Calculated properties

At the HSE level, Bi-site Na in rhombohedral Bi2Te3 (site fraction 1/14) shows a calculated widest gap near the Fermi level of 0.881 eV. Measurements on undoped Bi2Te3 (tetradymite-type, R-3m) find a band gap of 0.13 eV (300 K).
At the HSE level, the (0 0 1) face of ZnTa2O6 [P4_2/mnm] (13.7 Å thick) shows a surface energy of 1.97 J/m².